Task: estimate the mBEEF result for a 2D sheet of monoclinic MnAlTe₄ (space group P2/m, no. 10) (1L nanosheet).
Answer: net magnetic moment μ 0.47 μB per atom